First-principles data

an N vacancy with added 2 H near the interface of Si3N4 on Si(001), 0.3 Å into the amorphous Si3N4 from interface 1 by r2SCAN (remark: one site in one model; the defect moves or rebonds away from this site; not checked against measurements) -> binding energy (positive if bound) relative to 2 separate atoms of interstitial H 4.3 Å into the amorphous Si3N4 (Fermi level at mid-gap of Si) 3.17 eV, binding energy (positive if bound) relative to 2 separate atoms of interstitial H 4.3 Å into the amorphous Si3N4 (Fermi level at the CBM of Si) 3.31 eV